monoclinic Ag2CdSnSeS3 (space group Pc), (10-1) surface plane by r2SCAN meta-GGA → surface energy 0.34 J m⁻²
rhombohedral Li4LaP2 (space group R-3m), (10-11) surface plane by r2SCAN meta-GGA → surface energy 0.72 J m⁻²
orthorhombic LiSc2O3 (space group Cmmm), (001) surface plane by r²SCAN+rVV10 → surface energy 1.33 J m⁻²
Ni5Al3 (space group Cmmm), (110) surface, no spin by r2SCAN meta-GGA → surface energy 2.29 J m⁻²
orthorhombic Ti3SiN (space group Cmcm), (130) surface plane by r²SCAN+rVV10 → surface energy 2.14 J m⁻²
antiperovskite La3PbC, (100) surface plane by r²SCAN+rVV10 → surface energy 0.89 J m⁻²
orthorhombic ZrMnGe (space group Pnma), (013) surface plane by r2SCAN meta-GGA → surface energy 1.89 J m⁻²
orthorhombic SrI2 (space group Pbca), (021) surface plane by r2SCAN meta-GGA → surface energy 0.20 J m⁻²
Mn2Fe3Al3 (space group Immm), (010) surface by r2SCAN meta-GGA → surface energy 1.93 J m⁻²
half-Heusler LiGaSn, (111) surface plane by r²SCAN+rVV10 → surface energy 0.95 J m⁻²
tetragonal Zr2Ge (space group I4/mcm), (332) surface plane by r2SCAN meta-GGA → surface energy 1.99 J m⁻²
Ni4Al3Si (space group Im-3m), (321) surface, no spin by r2SCAN meta-GGA → surface energy 1.79 J m⁻²
rhombohedral Nb3Mo3Al2 (space group R32), (10-11) surface plane by r2SCAN meta-GGA → surface energy 2.58 J m⁻²
monoclinic RbZnPO4 (space group P21), (10-1) surface plane by r2SCAN meta-GGA → surface energy 0.49 J m⁻²
monoclinic Ca2TiRuO6 (space group P21/c), (111) surface plane by r2SCAN meta-GGA → surface energy 1.33 J m⁻²
SrB4Se7 (space group Pmn21), (100) surface by r2SCAN meta-GGA → surface energy 0.48 J m⁻²
LiCdGe (space group P21/c), (011) surface by r2SCAN meta-GGA → surface energy 0.53 J m⁻²
tetragonal Ba4SbAsO (space group I4mm), (001) surface plane by r²SCAN+rVV10 → surface energy 0.51 J m⁻²
tetragonal TaMnPt6 (space group P4/mmm), (111) surface plane by r2SCAN meta-GGA → surface energy 2.21 J m⁻²
triclinic In2O(PO4) (space group P-1), (101) surface plane by r2SCAN meta-GGA → surface energy 0.80 J m⁻²
cubic WCr2 (space group Fd-3m), (100) surface plane, no spin by r2SCAN meta-GGA → surface energy 3.55 J m⁻²
hexagonal HfTiAl (space group P63/mmc), (10-11) surface plane by r2SCAN meta-GGA → surface energy 2.20 J m⁻²
G-phase Ti6Ni16Ge7, (111) surface plane, no spin by DFT-LDA → surface energy 2.29 J m⁻²
hexagonal CsK2 (space group P63/mmc), (11-22) surface plane by r²SCAN+rVV10 → surface energy 0.12 J m⁻²